Computed values

Compound; Symmetry; System; Method; Remark; Surface energy [J m⁻²]
(110) RhNiTa6 surface; Pm-3, no. 200; spin polarization neglected; DFT-r2SCAN; -; 2.99
(001) Sr3BaGe2 surface; P2_1/m, no. 11; -; DFT-r2SCAN; -; 0.54
(210) CoTiP surface; Pnma, no. 62; spin polarization neglected; DFT-r2SCAN; -; 2.12
(100) Ni6NbSi surface; Pm-3m, no. 221; spin polarization neglected; DFT-r2SCAN; -; 2.40
(10-11) ZnCuLiTe2 surface; P3m1, no. 156; -; DFT-r2SCAN; may be polar; 0.22
(0001) NbKTeO6 surface; P312, no. 149; -; DFT-r2SCAN; -; 0.31
(001) HfCd2O4 surface; P4_122, no. 91; -; DFT-r2SCAN; may be polar; 1.44
Li3AlSb2; I-42d; (111) surface; DFT-r2SCAN; -; 0.50
(102) InLiI2 surface; I-42d, no. 122; -; r2SCAN+rVV10; perhaps lowered by a distortion; 0.16
(010) Sn4In2CuCo surface; C2/m, no. 12; spin polarization neglected; DFT-r2SCAN; -; 0.38
(210) Pt3Sb surface; Pm-3m, no. 221; -; DFT-r2SCAN; perhaps lowered by a distortion; 0.59
FePd13; C2/m; (31-1) surface; DFT-r2SCAN; -; 1.65
(110) GeMo2O5 surface; C2/c, no. 15; -; r2SCAN+U; -; 1.29
(001) Ni2CaSi2 surface; I4/mmm, no. 139; spin polarization neglected; DFT-r2SCAN; -; 1.41
AgCd2AlO4; I-42m; (100) surface; DFT-r2SCAN; -; 1.08
(103) Ga2BeGeAs4 surface; I-42m, no. 121; -; DFT-r2SCAN; -; 0.94
(130) Al13Cu2Ni12Ge2 surface; P4/m, no. 83; spin polarization neglected; DFT-r2SCAN; -; 1.50
(0001) LaNaTe2 surface; R-3m, no. 166; -; r2SCAN+rVV10; -; 0.42
(310) Zr11Lu12PO41N surface; Cm, no. 8; -; DFT-r2SCAN; -; 1.29
(103) zinc metaborate surface; I-4, no. 82; -; DFT-r2SCAN; -; 1.23
(10-12) SnNbZr2YC3 surface; P6_3mc, no. 186; -; DFT-r2SCAN; -; 1.88
(110) Al20Ga3Zn18As19S20 surface; Cm, no. 8; -; DFT-r2SCAN; -; 0.81
(2-21) Ni9ZnO10 surface; P-1, no. 2; -; r2SCAN+U; -; 1.10
(210) GaRh2Mg surface; Fm-3m, no. 225; -; DFT-r2SCAN; -; 2.06
(42-1) Nb8La3O24 surface; C2/m, no. 12; -; DFT-r2SCAN; -; 1.06
(101) HfB4O8 surface; C2/c, no. 15; -; DFT-r2SCAN; -; 0.89
(01-15) ScMnCoSbO6 surface; R3, no. 146; -; DFT-r2SCAN; may be polar; 1.12
(10-13) GaPt3Ge5 surface; P3m1, no. 156; -; DFT-r2SCAN; -; 0.83
(010) bismuth pyrotitanate surface; Ima2, no. 46; -; DFT-r2SCAN; -; 0.97
(10-13) ZrY2N3 surface; P-3m1, no. 164; -; DFT-r2SCAN; -; 1.62
(001) Nb2TeBr3 surface; P-1, no. 2; -; r2SCAN+D4; -; 0.11
(31-2) Ag9Mg5 surface; Cm, no. 8; -; DFT-r2SCAN; -; 0.91